Simulation summary

According to DFT (PBEsol), Lu2AsBi (space group R-3m) has a mass per unit volume of 10.41 g/cm3, an average nearest-neighbor distance of 2.888 angstrom, a lattice parameter a of 4.118 angstrom, a unit-cell edge length c of 20.65 angstrom and an avg. NN distance at the As site (6 neighbors) of 2.837 angstrom. At the r2SCAN meta-GGA level, hcp Ta (space group P63/mmc) shows a mass per unit volume of 16.21 g/cm3, an average nearest-neighbor distance of 2.890 angstrom, a lattice parameter a of 2.890 angstrom, a unit-cell edge length c of 5.125 angstrom and an avg. NN distance at the Ta site (12 neighbors) of 2.974 angstrom. Experimentally, Ta (Im-3m) has a density of 16.6 g/cm³ (bulk).